Computed values

DFT (PBEsol) run on Ge2Sb2Te5 (Cm) finished: formation energy = -0.06 eV per atom [experiment: Ge2Sb2Te5 (layered tetradymite-like, P-3m1): formation enthalpy -0.1107 eV/atom (298 K, silver-saturated, extrapolated from 455-505 K, EMF of galvanic cells)]
revTPSS run on NbO6PbSrZr (P2/m) (remark: doubtful: it includes the strain energy of another functional's geometry) finished: formation energy = -2.60 eV per atom
PET-OMat-S (machine-learned potential) run on NbW6 (C2/m) finished: formation energy = -0.03 eV per atom
DFT (PBEsol) run on C8NbW7 (Fm-3m) finished: formation energy = 0.09 eV per atom
DFT (PBEsol) run on CdO6Si2Sn (C2/c) finished: formation energy = -2.19 eV per atom
r2SCAN+D3(BJ) run on PtS8SnZr2 (C2/m) finished: formation energy = -1.12 eV per atom
BLYP run on wolframite InTaO4 (P2/c) (remark: doubtful: it includes the strain energy of another functional's geometry) finished: formation energy = -2.41 eV per atom
r2SCAN+D4 run on Bi2O2Te (I4/mmm) (remark: doubtful: it includes the strain energy of another functional's geometry) finished: formation energy = -1.05 eV per atom
PW91 run on Sn2SiGe5 (P3m1) (remark: doubtful: it includes the strain energy of another functional's geometry) finished: formation energy = 0.08 eV per atom
optB88-vdW run on Cd2Te3Zn (Imm2) (remark: doubtful: it includes the strain energy of another functional's geometry) finished: formation energy = -0.42 eV per atom
vdW-DF-cx run on LuNbS6 (Pm) (remark: doubtful: it includes the strain energy of another functional's geometry) finished: formation energy = -1.23 eV per atom
DFT (PBE) run on ordered Hg0.8Zn0.2Te (I-4m2) finished: formation energy = -0.21 eV per atom
r2SCAN+rVV10 run on ordered In0.8Ga0.2As0.4Sb0.6 (Cm) (remark: doubtful: it includes the strain energy of another functional's geometry) finished: formation energy = -0.25 eV per atom
PBE+D3(BJ) run on In2AlAs3 (Imm2) (remark: doubtful: it includes the strain energy of another functional's geometry) finished: formation energy = -0.25 eV per atom
PET-OMat-S+D3(BJ) (machine-learned potential) run on In2Ga2SSe3 (P3m1) finished: formation energy = -0.53 eV per atom
DFT-LDA run on ordered FeTe1.5Se0.5 (Pm) finished: formation energy = -0.19 eV per atom